First-principles data

At the PBE+D3(BJ) level, Cl substituting for Se (site 7 of 7) in Pt5SSe7Te2 (Cm) (14.3% Cl) shows a cell parameter a of 20.97 Å, a b-axis lattice constant of 3.797 Å, a unit-cell edge length c of 8.290 Å, a ⟨dNN⟩ (dopant site, 3-fold coordination) of 2.601 Å and a relative change in mean atomic volume of 1.251 %.

According to DFT-r2SCAN, nitrogen on the oxygen site (NO) (site 7 of 8) in HfZrTi₂O₈ (Pm) (1 out of 16) has a cell parameter a of 6.278 Å, a b-axis lattice constant of 3.875 Å, a unit-cell edge length c of 9.289 Å, a ⟨dNN⟩ (dopant site, 2-fold coordination) of 1.978 Å and a relative change in mean atomic volume of 1.078 %.

At the DFT-PBE level, B substituting for Si (site 1 of 2) in MgSiO3 (Imm2) (1 in 6) shows a cell parameter a of 2.842 Å, a b-axis lattice constant of 10.34 Å, a unit-cell edge length c of 5.962 Å, a ⟨dNN⟩ (dopant site, 6-fold coordination) of 1.834 Å and a relative change in mean atomic volume of -0.932 %.

According to DFT-r2SCAN, Mo substituting for W in TaW (Cmmm) (6.25% Mo) has a cell parameter a of 3.221 Å, a b-axis lattice constant of 4.636 Å, a unit-cell edge length c of 4.511 Å, a ⟨dNN⟩ (dopant site, 8-fold coordination) of 2.792 Å and a relative change in mean atomic volume of -0.029 %.

At the DFT-PBE level, KAg₂PS₄ (I222) shows a cell parameter a of 6.612 Å, a b-axis lattice constant of 6.614 Å, a unit-cell edge length c of 8.571 Å, a D_calc of 3.669 g cm⁻³, an average nearest-neighbor distance of 2.345 Å and an avg. distance from P to its 4 NNs of 2.069 Å.

Measurements on NbC (Fm-3m) find a = 4.458 Å (fcc) and a density of 7.82 g/cm³ (cubic, theoretical (fully dense)). At the DFT-PBEsol level, rock-salt columbium carbide shows a cell parameter a of 4.450 Å, a D_calc of 7.909 g cm⁻³, an average nearest-neighbor distance of 2.225 Å and an avg. distance from Nb to its 6 NNs of 2.225 Å.

At the DFT-r2SCAN level, V substituting for Ta in TaSiC2 (P3m1) (1 in 9) shows a cell parameter a of 3.199 Å, a unit-cell edge length c of 5.493 Å, a ⟨dNN⟩ (dopant site, 4-fold coordination) of 1.992 Å and a relative change in mean atomic volume of -1.243 %.

Experiment gives K2PtCl4 (P4/mmm) a = 7.017, c = 4.133 Å. At the DFT-r2SCAN level, K2PtCl4 (P4/mmm) shows a cell parameter a of 7.032 Å and a unit-cell edge length c of 4.126 Å.

At the DFT-PBE level, Mg6Zn2BN (P4/mmm) shows a cell parameter a of 4.447 Å and a unit-cell edge length c of 8.819 Å.

At the DFT-PBE level, bismuth on the titanium site (BiTi) in TiSiC₂ (P6₃mc) (doped with 12.5% bismuth) shows a cell parameter a of 3.207 Å, a unit-cell edge length c of 10.89 Å, a ⟨dNN⟩ (dopant site, 4-fold coordination) of 2.240 Å and a relative change in mean atomic volume of 2.514 %.

According to r²SCAN+rVV10, GST-124 (R3m) has a cell parameter a of 4.248 Å and a unit-cell edge length c of 41.99 Å.

According to DFT-PBEsol, TaVC₂ (P4/mmm) has a cell parameter a of 3.052 Å, a unit-cell edge length c of 4.304 Å, a D_calc of 10.60 g cm⁻³, an average nearest-neighbor distance of 2.152 Å and a shortest interatomic contact of 2.152 Å.

In the lab, CsCaF3 (Pm-3m) shows a = 4.522 Å (perovskite). At the DFT-PBE level, cubic perovskite CsCaF3 (Pm-3m) shows a cell parameter a of 4.584 Å, a D_calc of 3.965 g cm⁻³, an average nearest-neighbor distance of 2.482 Å and an avg. distance from Ca to its 6 NNs of 2.292 Å.

At the DFT (LDA) level, a sheet of Ti4S2Te5Se (remark: doubtful) shows a cell parameter a of 6.896 Å.

According to PBE+D3(BJ), WNbS2Se2 (P3m1) has a cell parameter a of 3.287 Å and a unit-cell edge length c of 12.35 Å.

According to DFT-PBEsol, Ge₇C (P4̄3m) has a cell parameter a of 5.413 Å.

At the DFT-PBE level, InAlAsSb (Pm) shows a cell parameter a of 7.589 Å, a b-axis lattice constant of 4.376 Å, a unit-cell edge length c of 7.603 Å, a D_calc of 4.723 g cm⁻³, an average nearest-neighbor distance of 2.612 Å and a lattice parameter β (conventional cell) of 109.5 °.

According to DFT-PBE, TiCu₂Al (P4mm) has a cell parameter a of 2.939 Å, a unit-cell edge length c of 6.458 Å, a D_calc of 6.011 g cm⁻³, an average nearest-neighbor distance of 2.566 Å and a shortest interatomic contact of 2.518 Å.

According to DFT-PBE, NiSbTe₄ (P2/m) has a cell parameter a of 5.452 Å, a b-axis lattice constant of 4.060 Å and a unit-cell edge length c of 7.462 Å.

Experimentally, NbSe2 (R3m) has a = 3.45 Å (3R). Experimentally, NbSe2 (P63/mmc) has a density of 6480 kg/m³. According to PBE+D3(BJ), 3R-niobium(IV) selenide (R3m) has a cell parameter a of 3.416 Å, a unit-cell edge length c of 18.57 Å, a D_calc of 6.658 g cm⁻³, an average nearest-neighbor distance of 2.590 Å and an average layer spacing d_avg of 6.191 Å.

At the PBE+D3(BJ) level, chlorine on the selenium site (ClSe) in ZrSSe (P3m1) (1 out of 9) shows a cell parameter a of 3.667 Å, a unit-cell edge length c of 5.916 Å, a ⟨dNN⟩ (dopant site, 3-fold coordination) of 2.696 Å and a relative change in mean atomic volume of -0.524 %.

When FeTe (P4/nmm) is measured, a = 3.829, c = 6.288 Å (C38) and the density is 6.8 g/cm³. According to PBE+D3(BJ), tetragonal ferrous telluride (P4/nmm) has a cell parameter a of 3.603 Å, a unit-cell edge length c of 6.279 Å, a D_calc of 7.475 g cm⁻³, an average nearest-neighbor distance of 2.558 Å and an average layer spacing d_avg of 6.279 Å.

According to DFT-PBEsol, W₂MoSi₆ (Fmmm) has a cell parameter a of 4.526 Å, a b-axis lattice constant of 7.820 Å and a unit-cell edge length c of 13.58 Å.

At the DFT-PBE level, ordered Sn₀.₅Ge₀.₅ (P3m1) shows a cell parameter a of 4.382 Å and a unit-cell edge length c of 14.48 Å.

At the DFT-PBEsol level, selenium on the tellurium site (SeTe) in CdHgSTe (R3m) (1 out of 7) shows a cell parameter a of 4.350 Å, a unit-cell edge length c of 21.32 Å, a ⟨dNN⟩ (dopant site, 4-fold coordination) of 2.631 Å and a relative change in mean atomic volume of -1.421 %.

At the DFT-PBE level, a two-dimensional structure of Bi₃SbTe₆ shows a cell parameter a of 4.397 Å, a b-axis lattice constant of 7.629 Å and an out-of-plane distance between the outermost atoms of 7.555 Å.

According to DFT-PBEsol, ordered CdS₀.₅Te₀.₅ (P3m1) has a cell parameter a of 4.338 Å, a unit-cell edge length c of 7.125 Å, a D_calc of 5.499 g cm⁻³, an average nearest-neighbor distance of 2.592 Å and a shortest interatomic contact of 2.513 Å.

According to DFT-r2SCAN, ordered Sn₀.₁₂₅Si₀.₈₇₅C (Cm) has a cell parameter a of 21.28 Å, a b-axis lattice constant of 3.136 Å and a unit-cell edge length c of 5.441 Å.

According to DFT-r2SCAN, Zn substituting for Ir in ThIr (Cmcm) (1 in 12) has a cell parameter a of 3.923 Å, a b-axis lattice constant of 11.41 Å, a unit-cell edge length c of 4.229 Å, a ⟨dNN⟩ (dopant site, 9-fold coordination) of 3.061 Å and a relative change in mean atomic volume of 0.877 %.

Measurements on MgSnO3 (R-3) find a = 5.234 Å (rhombohedral). According to DFT-PBE, ilmenite-type magnesium metastannate (R3̄) has a cell parameter a of 5.329 Å, a unit-cell edge length c of 14.29 Å, a D_calc of 5.417 g cm⁻³, an average nearest-neighbor distance of 2.063 Å and an avg. distance from Sn to its 6 NNs of 2.108 Å.

According to DFT-PBE, ordered SnS₁.₅Te₀.₅ (Ima2) has a cell parameter a of 7.874 Å, a b-axis lattice constant of 10.77 Å and a unit-cell edge length c of 7.562 Å.

According to DFT-PBEsol, indium on the zinc site (InZn) in lithium zinc antimonide (Cmc2₁) (1 out of 8) has a cell parameter a of 4.595 Å, a b-axis lattice constant of 7.553 Å, a unit-cell edge length c of 7.087 Å, a ⟨dNN⟩ (dopant site, 7-fold coordination) of 2.954 Å and a relative change in mean atomic volume of 3.409 %.